Simulation summary

crystal & space group & theory & ion-clamped dielectric constant & lowest zone-centre optical mode frequency [cm^-1] & highest phonon frequency at Γ with the non-analytical term correction [cm^-1] \\
\hline
Rb$_{2}$NaScB$_{2}$O$_{6}$ & No. 164 & HSE06 & 2.88 & 83 & 1331 \\